DFT results

Formula & Symmetry & Functional & Bulk modulus [GPa] \\
\hline
Nb3AsTe3 & No. 176 & r2SCAN & 72 \\
PtMg2 & No. 140 & r2SCAN & 76 \\
PtMgGd2O6 & No. 14 & r2SCAN & 177 \\
MnEu2Si2O7 & No. 113 & r2SCAN & 91 \\
Zr4MgN5 & No. 87 & PBEsol & 246 \\
AgPSe & Pnma & r²SCAN+rVV10 & 56 \\
Cs4Cu3F10 & C2/m & r²SCAN+U+rVV10 & 39 \\
Cu6ZrSi2 & No. 164 & r2SCAN & 155 \\